Simulation summary

1. ordered Hf3.5Ti0.5C3N (Cm), B dopant on a N site (site 2 of 2), 1 out of 4: HSE06 density of states within about 0.4 eV of the Fermi level 0.114 states/eV per atom
2. Zn4Mg4Ba3 (I-42m): HSE12s density of states within about 0.4 eV of the Fermi level 0.750 states/eV per atom